First-principles data

With DFT-LDA, we obtain for trigonal Ga₇AlTe₂Se₆ (No. 156) (+1% uniaxial strain parallel to [1-100]) a calculated minimum direct energy gap of 0.544 eV.